HSEsol predicts that the (11-20) surface of TiZnGa in P-6m2 (8.4 Å film) has an electronic density of states near the Fermi level (within about 0.2 eV) of 0.458 states/eV per atom. HSE06 gives a Re-on-W substitution (Re$_{W}$) in CaWO$_{4}$ in C2/c, No. 15 (1 in 4) a theoretical largest eigenvalue gap in the neighborhood of the Fermi level of 2.972 eV, a theoretical ε(lowest unoccupied) − ε(highest occupied) of 2.129 eV and a total magnetic moment per cell of 1 μ_B.